First-principles data

Crystal & Symmetry & Case & Theory & Remark & Result \\
\hline
dimer-reconstructed Si(100)-(2×1) surface with each dimer atom capped by one H & - & etch step (*Si)2(*SiH)SiH + CF2(g) → (*Si)(*SiH)SiH-CF2-*Si (CF2 inserting into the Si-Si back bond), 1.18 nm² surface cell & RPBE//r2SCAN+rVV10 & r2SCAN+rVV10 missed its lab check on barriers & activation energy from the adsorbed state 0.46 eV; ETS − E_separated reactants 0.65 eV; Ea,rev 1.59 eV; largest cumulative energy rise between any state and a later one on the reaction pathway 0.65 eV \\
monoclinic P21/c HfO2 with 12.5% cation-site B doping and 3.12% of O sites vacant for charge compensation & - & fully relaxed, single Hf28B4O62 SQS & r2SCAN+rVV10 & - & lattice parameter β of the monoclinic cell 98.7 degrees; volume per cation site 34.05 Å^3 \\
HfO2:Al,P (6.25 and 6.25 cat%, respectively) in the monoclinic P21/c phase & - & fully relaxed, single Hf28Al2P2O64 SQS & r2SCAN+rVV10 & - & theoretical density 9.323 g/cm3; effective frequency of the polar lattice vibrations 349 cm⁻¹ \\
(101)-oriented α-cristobalite SiO2 with a single-silanol surface concentration of 4.9 × 10¹⁴ cm⁻² & - & N atom (in C6H20InN3; bonded to H, 2 C and In; donating an H bond to O; one of 2 alike) of reacted In(NMe2)3 (turned into C6H20InN3 (with H2 from the slab, on O)), adsorbate coverage of 0.61 per nm² & r2SCAN ΔSCF on r2SCAN+rVV10 geometries & not checked against measurements; other products may be lower & core-level N 1s binding-energy shift (relative to N bonded to 2 C and In in gaseous In(NMe2)3) 2.89 eV; initial-state part of the N 1s shift (relative to N bonded to 2 C and In in gaseous In(NMe2)3) 2.89 eV; final-state (screening) part of the N 1s shift (relative to N bonded to 2 C and In in gaseous In(NMe2)3) 0.00 eV \\
Mo in place of Nb at the 180° domain wall on (11-20) in R3c LiNbO3 & - & the Y wall, charge +1, defect at (0.5, 0.5, 0.5) of the non-polar parent's rhombohedral cell, one defect per 82 Å² of wall & PBEsol on r2SCAN+rVV10 geometries & not checked against measurements & domain-wall motion barrier without the defect, for the same wall area 0.172 eV \\
copper & Fm-3m & substitutional silver impurity (Ag_Cu), supercell with 108 lattice sites & r²SCAN & - & Bader charge on Ag -0.17 e; nearest Ag–Cu separation 2.59 angstrom; offset Δr(Ag) from the lattice site 0.00 angstrom; nearest-neighbour coordination of silver 12; Ω_rel 6.6 Å^3; isotropic elastic dipole P_iso 6.7 eV \\
anatase polymorph of TiO2 with 2 Sc and 1 W incorporated substitutionally at Ti sites for every 8 formula units & - & most stable configuration found, fully relaxed cell, Cm symmetry, parent anatase axes a ≤ b & PBEsol on r2SCAN+rVV10 geometries & not checked against measurements & average titanium Born charge along a 6.46 e; average Born effective charge of Ti along the b axis 6.12 e; average dynamical effective charge of titanium in the c direction 5.22 e; average scandium Born charge along a 4.61 e; average Born effective charge of Sc along the b axis 4.84 e; average dynamical effective charge of scandium in the c direction 4.34 e \\
low-density a-InGaZnO4 (ρ = 4.75 g/cm³) & - & In atom (bonded to 5 O at 2.00 to 2.31 Å), quenched sample no. 7, free of defects & LAK on r2SCAN geometries & such values missed their lab check, which had only other elements; a learned potential made the glass & nuclear quadrupole interaction constant C_Q(¹¹⁵In) 280 MHz \\
non-polar orthorhombic (Pbcn) Hf0.5Zr0.5O2 with Sn on 18.8% of the cation sites & - & stress-free, one quasi-random Hf13Zr13Sn6O64 cell & GGA-PBEsol & not checked against measurements & energy relative to the polar o-phase (Pca2_1) 18.5 meV per formula unit \\
gaseous RuCl3(OH)⁻ & - & quartet, anion of: trichloro(hydroxo)ruthenium & ωB97X-D3(BJ) & - & ∠(Cl–Ru–O)_max 177 degrees \\
V_O near the interface of m-HfO2 (001) over amorphous SiO2 & - & depth 5.9 Å into m-HfO2 measured from interface 2, 3 Hf neighbours & HSE & one site in one model; this method missed its lab check & isotropic Hf-177 hyperfine coupling constant of the atom with the largest spin density, charge state +1 134.6 MHz \\
gaseous InCl2(dmp) & - & name: dichloro(3-dimethylaminopropyl)indium & binary-encounter-Bethe (BEB) theory on Hartree-Fock orbitals with an ωB97M-V threshold & not checked against measurements & Maxwellian electron-impact ionization rate coefficient at Te = 2 eV 4.6e-16 m³/s; Maxwellian electron-impact ionization rate coefficient at Te = 3 eV 4.1e-15 m³/s; Maxwellian electron-impact ionization rate coefficient at Te = 5 eV 2.9e-14 m³/s; Maxwellian electron-impact ionization rate coefficient at Te = 10 eV 1.6e-13 m³/s \\
w-GaN:Sb with Sb at 4.17% of cation sites & - & fully relaxed, single Ga46Sb2N48 SQS & r2SCAN+rVV10 & - & effective coordination number (ECN) of Ga 4.0; average first-shell bond length of Ga 1.950 angstrom; effective coordination number (ECN) of Sb 3.1; average first-shell bond length of Sb 2.120 angstrom; effective coordination number (ECN) of N 3.9; average first-shell bond length of N 1.953 angstrom \\
the gas-phase reaction Hf(N(CH3)2)4 → Hf(CH3NCH2)(N(CH3)2)2 + HN(CH3)2 & - & - & ωB97M-V//PBE0-D3(BJ) & not checked against measurements & ΔrH(298 K) 249.3 kJ mol⁻¹ \\
MoO2I2 adspecies on the Si termination of Mo3Si(110) & - & - & r2SCAN+rVV10//rev-vdW-DF2 & the same calculation in rev-vdW-DF2 missed its lab check & energy of adsorption (negative = exothermic) -4.19 eV; ΔE_form (ref. Mo(s), HI(g), H2O(g), H2(g)) -4.60 eV \\
hydroxyl-covered α-Al2O3(0001) surface bearing 15.3 bridging OH groups nm⁻² & - & reaction O-H* + O-WF5* → (O)2WF4* + HF (later ligand exchange; following O-H* + WF6 → O-WF5* + HF; the grafted W is bonded to one O of the surface), 1.37 nm² surface cell & transition-state theory on r2SCAN+rVV10 & this method missed its lab check on barriers & common logarithm of the reaction rate constant over the barrier (s⁻¹) at T = 100 °C -3.7; common logarithm of the reaction rate constant over the barrier (s⁻¹) at T = 200 °C -0.5; common logarithm of the reaction rate constant over the barrier (s⁻¹) at T = 300 °C 1.5; common logarithm of the reaction rate constant over the barrier (s⁻¹) at T = 400 °C 3.0 \\